crystal, symmetry, system, theory, remark, result
Pb₂SSe, -, atomically thin sheet, DFT (PBE), without LO-TO splitting, highest phonon wavenumber at q = 0 (without LO–TO splitting) 236 cm-1
SnSSe, -, atomically thin sheet, PBE+rVV10L, -, lowest Γ-point phonon frequency excluding acoustic modes (imaginary reported as negative) 131.2 cm-1
Ge2Sc2STe4, Cm, -, DFT (r2SCAN), -, theoretical density 5.064 g/cm³; average nearest-neighbor distance ⟨dNN⟩ 2.679 angstrom; unit cell dimension a 13.11 angstrom; b 5.839 angstrom; c-axis lattice parameter 9.343 angstrom; conventional unit cell angle β 134.5 °
magnesium zinc telluride Mg₃ZnTe₄, Cmmm, -1.5% strain applied along the [001] axis, DFT (PBEsol), -, cell volume per atom 25.1 Å³/atom